DFT results

| Formula | System | Method | Remark | Result |
|---|---|---|---|---|
| non-crystalline Al2O3 carrying 7.2 OH per nm² of surface | Br atom (bonded to Si; Br-Si 2.21 Å; one of 2 alike) of intact adsorbed SiBr4, surface coverage 0.90 nm⁻² | PBEsol ΔSCF on r2SCAN+rVV10 geometries | not checked against measurements; one small patch, and a learned potential made the glass; the surface is metastable, as it has a lower form; at best metastable, as a reacted form is lower | Br 3d5/2 core-level shift with respect to Si-bound Br in gaseous SiBr4 -1.95 eV |
| hydroxyl-covered monoclinic HfO2(-111) with OH densities of 2.3 nm⁻² (terminal) and 2.3 nm⁻² (bridging) | Br atom (in Br2Hf; bonded to Hf) of the adsorbed product of the step O-H* + O-HfBr3* → (O)2HfBr2* + HBr (earlier: HfBr4 binds at O-H and loses Br as HBr), surface coverage 0.76 nm⁻² | PBEsol ΔSCF on r2SCAN+rVV10 geometries | not checked against measurements; the product may have lower forms | Br 3d5/2 core-level shift with respect to Hf-bound Br in gaseous HfBr4 -2.28 eV |
| clean Cu(111) surface | Br atom (bonded to 3 Cu of the surface) of reacted BrF3 (split into Br (on Cu) and 3 × F (on Cu)), surface coverage 1.14 nm⁻² | RPBE ΔSCF on r2SCAN+rVV10 geometries | not checked against measurements; other products may be lower | ΔBE(Br 3d5/2) vs. Br bonded to 3 F in gas-phase BrF3, after adding the work function Φ of the adsorbate-free surface -8.38 eV |
| a-Si3N4 with 4.3 NH2/nm² and 4.3 NH/nm² | Br atom (in Br3Hf; bonded to Hf) of reacted HfBr4 (split into Br3Hf (on N) and Br (on Si)), surface coverage 0.86 nm⁻² | r2SCAN ΔSCF on r2SCAN+rVV10 geometries | not checked against measurements; one small patch, and a learned potential made the glass; the surface is metastable, as it has a lower form; other products may be lower | Br 3d5/2 core-level shift with respect to Hf-bound Br in gaseous HfBr4 -3.55 eV; initial-state component of the Br 3d5/2 binding energy shift with respect to Br bound to Hf in gaseous HfBr4 -2.56 eV; Br 3d5/2 core-level shift minus its initial-state part, relative to Br bonded to Hf in gas-phase HfBr4 -0.99 eV |